Computed values

crystal & space group & case & functional & WF [eV] \\
\hline
ZrVGe & I4/mmm & (101) face, V termination above Zr & r2SCAN & 3.5 \\
NiIr3O6 & P2/m & (11-1) surface, ending in O over 2 O & r2SCAN & 5.1 \\
Bi3IrO7 & Cmcm & (110) face, a half layer of O termination above 2 O and Bi & r2SCAN & 5.2 \\
Ti8S3 & C2/m & (001) surface, ending in S over Ti & r2SCAN & 3.5 \\
Sr21In8Pb7 & Fm-3m & (111) surface, ending in Sr over In & r2SCAN & 3.0 \\
La4PTe2S & P2/m & (10-1) face, La termination above PTe & r²SCAN+rVV10 & 2.9 \\
BaPtGa2 & Cmcm & (010) face, Ba termination above 2 Ga & r2SCAN & 1.7 \\
Zr3NbC4 & R-3m & (0001) face, a half layer of Nb termination above C & r2SCAN & 2.9 \\
CsNa2Si17 & Fd-3m & (110) surface, ending in CsNaSi5 over Si & r2SCAN & 3.3 \\
CaZnSn & P63/mmc & (10-10) face, a half layer of Ca termination above ZnSn & r2SCAN & 2.5 \\
NbRh & Pmma & (101) surface, ending in Rh over Nb & r2SCAN & 4.4 \\
In4As3Te & I-42m & (102) surface, ending in In over In2As3Te & r²SCAN+rVV10 & 4.1 \\
ordered CdSnSb1.5P0.5 & C2 & (001) face, Sb termination above Cd & r²SCAN+rVV10 & 4.4 \\
half-Heusler HfPdSn & F-43m & (100) face, HfSn termination above Pd & r2SCAN & 3.9 \\
La2MgNi2 & P4/mbm & (100) face, Ni termination above La & r2SCAN & 2.9 \\
AgGeSeS2 & C2/m & (100) face, S termination above S and Ag & r²SCAN+rVV10 & 5.5 \\